First-principles data

Calculations on BaSrCa2Li (P4/mmm) (in the unit cell of BaSrCa2Cu) with DFT (LDA) yield a N(E) within ~0.2 eV of E_F of 1.481 states/eV per atom.
Calculations on CaCuCN (P4/nmm) with SCAN yield a calculated band-gap energy of 0.00 eV.
Calculations on GaB3N3P (R3m) with GFN1-xTB (tight binding) yield a min. optical phonon freq. at Γ (imag. as negative) of 123.1 cm-1.
With DFT-HSE06, we obtain for MgAg5 (F-43m) (remark: without LO-TO splitting) a highest Γ-point phonon frequency of 252 cm-1.
Calculations on BaAl2Se4 (Ama2) with r2SCAN+D4 (remark: without LO-TO splitting) yield a highest Γ-point phonon frequency of 398 cm-1.
With DFT-PBEsol, we obtain for Hg5S2Se3 (I-4m2) a mean atomic volume of 27.4 Å³ per atom.
With DFT-PBEsol, we obtain for Sr4PbS5 (I4/mmm) an electron effective mass of 0.21 m_0.
With DFT-HSE06, we obtain for Zr4Al (I4/m) an E_form of -0.16 eV per atom.
With PET-OMat-S (machine-learned potential), we obtain for HfRhNiCu (Pmmm) (under biaxial strain of +1.6% in the (001) plane) (remark: without LO-TO splitting) a highest Γ-point phonon frequency of 228 cm-1.
With PET-MAD-S 1.6 (machine-learned potential), we obtain for MgAgP (P4/nmm) an E_form of -0.35 eV per atom.
With DFT-r2SCAN, we obtain for Sr4ZnIn (P4/mmm) a N(E) within ~0.2 eV of E_F of 0.786 states/eV per atom, a free-carrier plasma energy averaged over all directions of 3.396 eV, a Drude ħω_p (ab-plane component) of 3.461 eV, a Drude plasma energy ħω_p along the c axis of 3.261 eV, a product of resistivity and electron mean free path, averaged over directions of 21.50 10⁻¹⁶ Ω m² and a ρλ figure of merit for basal-plane transport of 20.72 10⁻¹⁶ Ω m².
With MS-B86bl, we obtain for La2Pt2Al (Immm) an E_form of -1.06 eV per atom.